With DFT-r2SCAN, we obtain for MgZnO2 (space group P3m1) (remark: doubtful: it includes the strain energy of another functional's geometry) an energy relative to the Pmc21 phase of 2.13 meV per atom.
Calculations on tetragonal TiVO4 (space group I-4m2) (started as F222) with SevenNet-0 (machine-learned potential) yield an energy relative to the Pmc21 phase of -4.69 meV per atom.
With DFT-PBE, we obtain for trigonal ordered CdSe0.5Te0.5 (space group P3m1) an energy relative to the Pmc21 phase of 6.50 meV per atom.